DFT results

Crystal  Symmetry  Method  Result
MoPNSe3  Pm  r2SCAN+rVV10  magnetization M 0.00 μB per atom
Cr3Nb2WO12  I4_1md  r2SCAN+U  G 110 GPa; tensile modulus 285 GPa